Task: estimate the PBEsol on HSE06 geometries result for the beryllium-magnesium pair (Be$_{\mathrm{Ga}}$–Mg$_{\mathrm{Ga}}$) in monoclinic Ga$_2$O$_3$ (charge -1, spin 1/2, on the Ga site with 4 O at a mean 1.84 Å and the Ga site with 6 O at a mean 2.00 Å, about C1 symmetry, nucleus: Ga with 4 O at 1.83 to 1.86 Å, 3.53 Å from the atom with the most spin) (remark: the isotropic part lacks core polarization).
Answer: isotropic hf interaction constant a of ⁶⁹Ga -16.6 MHz and dipolar hyperfine coupling T(⁶⁹Ga) (A∥ = A$_{iso}$ + 2T) 0.58 MHz

Task: estimate the PBEsol on HSE06 geometries result for the aluminum-magnesium pair (Al$_{\mathrm{Ga}}$–Mg$_{\mathrm{Ga}}$) in wurtzite GaN (charge 0, spin 1/2, about C1 symmetry, nucleus: Ga with 4 N at 1.91 to 1.96 Å, 5.0 Å from the atom with the most spin) (remark: may not be the lowest state of this charge; not fully relaxed; the cell is far too small for this state; not a gapped ground state in this method; the isotropic part lacks core polarization).
Answer: isotropic hf interaction constant a of ⁶⁹Ga -15.0 MHz and dipolar hyperfine coupling T(⁶⁹Ga) (A∥ = A$_{iso}$ + 2T) 1.10 MHz